{"formula": "Au₂(SeO₃)₂(SeO₄)", "sg": "No. 36", "xc": "r2SCAN+rVV10", "calculated 1L band gap [eV]": 1.66, "calculated E_g,dir (monolayer) [eV]": 1.74}
{"formula": "Ag₂TeCl₆", "sg": "No. 148", "xc": "HSE06", "calculated 1L band gap [eV]": 3.75}
{"formula": "Sb2OTe2", "sg": "C2/m", "xc": "HSE06", "calculated 1L band gap [eV]": 1.40}
{"formula": "VTe₄I", "sg": "No. 2", "xc": "r2SCAN+rVV10", "calculated 1L band gap [eV]": 0.59, "calculated E_g,dir (monolayer) [eV]": 0.87, "calculated monolayer band gap with spin-orbit coupling [eV]": 0.51}
{"formula": "GaGeCl", "sg": "Cmcm", "xc": "HSE06", "calculated 1L band gap [eV]": 1.19}
{"formula": "Mg₂Ga₂Se₃S₂", "sg": "No. 164", "xc": "HSE06", "calculated 1L band gap [eV]": 1.79}
{"formula": "CdIn₂I₂Br₂", "sg": "No. 12", "xc": "r2SCAN+rVV10", "calculated 1L band gap [eV]": 2.46, "calculated E_g,dir (monolayer) [eV]": 2.70, "calculated monolayer band gap with spin-orbit coupling [eV]": 2.39}
{"formula": "C₁₂H₈N₄Nd₂O₁₄", "sg": "No. 15", "xc": "HSE06", "remark": "4f levels left out", "calculated 1L band gap [eV]": 4.60}